Computed values

| compound | space group | system | method | remark | result |
|---|---|---|---|---|---|
| Hf1 O4 Ta1 | P4/mmm, no. 123 | - | PBEsol | - | DOS within ~0.2 eV of EF 0.707 states/eV per atom |
| Co1 Ge1 Ru1 Si1 | P21, no. 4 | - | PBE | - | DOS within ~0.2 eV of EF 0.404 states/eV per atom; spin polarization around the Fermi energy -20.79 %; highest spin moment of any atom 0.759 μ_B |
| Ag1 Cu1 Zn2 | P4/mmm, no. 123 | - | PBE | - | DOS within ~0.2 eV of EF 0.255 states/eV per atom; Fermi-surface average of vF 11.97 10⁵ m/s; GH 27.75 GPa; polycrystalline Young's modulus (Hill) 76.27 GPa; stiffness matrix element C11 113.4 GPa; stiffness matrix element C12 94.96 GPa |
| In1 Li3 | Fm-3m, no. 225 | (110) surface, 4.7 Å thick film | r²SCAN | doubtful | DOS within ~0.2 eV of EF 0.387 states/eV per atom |
| alpha-Sr2CrO4 | I4/mmm | (001) surface, 18.8 Å film | PBEsol+U | - | DOS within ~0.2 eV of EF 0.441 states/eV per atom; spin polarization around the Fermi energy 99.99 %; highest spin moment of any atom 2.131 μ_B |
| NbPS | Immm | (001) surface, 6.0 Å film | PBE | - | DOS within ~0.2 eV of EF 0.473 states/eV per atom |
| Cu5 W1 | P6322, no. 182 | (10-10) surface, 7.7 Å thick film | PBE | - | DOS within ~0.2 eV of EF 0.805 states/eV per atom |
| Se4 Sn1 Zr1 | C2/m, no. 12 | two-dimensional structure, 1-layer | r²SCAN | - | DOS within ~0.2 eV of EF 0.163 states/eV per atom |
| Sb1 Zr1 | - | film, in (001) orientation,, approx. thickness 8 Å, Ga instead of the outermost Sb | r²SCAN | - | DOS within ~0.2 eV of EF 0.598 states/eV per atom |
| Ti2NbCN2 | Immm | (001) surface, 9.1 Å film | PBE | - | DOS within ~0.2 eV of EF 0.453 states/eV per atom |
| Ta3Nb2 | C2/m | - | PBE | - | DOS within ~0.2 eV of EF 1.313 states/eV per atom |
| B1 tin carbide | - | (001) surface, 4.7 Å thick film | LDA | doubtful | DOS within ~0.2 eV of EF 0.665 states/eV per atom |
| Eu1 Pd2 Si2 | I4/mmm, no. 139 | - | PW91 | doubtful | DOS within ~0.2 eV of EF 0.683 states/eV per atom; spin polarization around the Fermi energy 2.21 % |
| C1 Ge1 Si6 | Cm, no. 8 | (010) surface, 9.1 Å thick film | PBEsol | - | DOS within ~0.2 eV of EF 0.278 states/eV per atom |
| Cu1 La1 O1 Sb1 | P4/nmm, no. 129 | - | PBE | - | DOS within ~0.2 eV of EF 0.322 states/eV per atom |
| bcc chromium | - | (001) surface, 8.5 Å thick film | rev-vdW-DF2 | doubtful | DOS within ~0.2 eV of EF 1.339 states/eV per atom |
| Co (cobalt) | Fm-3m, no. 225 | (111) surface, 12.0 Å thick film | PBE | - | DOS within ~0.2 eV of EF 0.913 states/eV per atom; spin polarization around the Fermi energy -67.05 %; highest spin moment of any atom 1.762 μ_B |
| Fe2B (diiron boride) | I4/mcm, no. 140 | (101) surface, 8.0 Å thick film | PBEsol | - | DOS within ~0.2 eV of EF 0.802 states/eV per atom; spin polarization around the Fermi energy -28.41 %; highest spin moment of any atom 2.442 μ_B |
| Co1 Fe1 Pt2 | Pmmm, no. 47 | (110) surface, 4.3 Å thick film | PBEsol | - | DOS within ~0.2 eV of EF 1.094 states/eV per atom; spin polarization around the Fermi energy -50.72 %; highest spin moment of any atom 3.059 μ_B |
| rutile vanadium dioxide | - | (100) surface, 4.5 Å thick film | vdW-DF2 | - | DOS within ~0.2 eV of EF 0.376 states/eV per atom; spin polarization around the Fermi energy 99.65 %; highest spin moment of any atom 1.033 μ_B |
| Ag1 Al2 Cu1 | P-6m2, no. 187 | (11-20) surface, 5.7 Å thick film | PBEsol | doubtful | DOS within ~0.2 eV of EF 0.366 states/eV per atom |
| As1 Cl1 Ta1 | R3m, no. 160 | two-dimensional structure, number of layers: 3 | r²SCAN | - | DOS within ~0.2 eV of EF 0.456 states/eV per atom |
| GeSiP2 | Cm | (010) surface, 5.2 Å film | LDA | - | DOS within ~0.2 eV of EF 0.489 states/eV per atom |
| Re1 Se4 W1 | P-1, no. 2 | two-dimensional structure, 1-layer | PBE+D3(BJ) | - | DOS within ~0.2 eV of EF 0.253 states/eV per atom |